{"compound": "Lu2Si2O7", "space_group": "C2/m", "system": "+3% biaxial strain in the (100) plane, other dimensions held", "method": "DFT (PBEsol)", "lowest zone-center optical phonon frequency (negative if imaginary) [cm⁻¹]": 89.41, "average high-frequency dielectric constant": 3.301, "static refractive index n(0) averaged over directions": 1.817, "experiment": "Lu2Si2O7 (C2/m): refractive index = 1.74 (Ce-doped)"}
{"compound": "La2SrTe2F4", "space_group": "I4/mmm, No. 139", "system": "same cell size and shape as SrLa2Se2F4", "method": "r2SCAN meta-GGA", "remark": "doubtful", "total (electronic + ionic) dielectric constant": 12.1}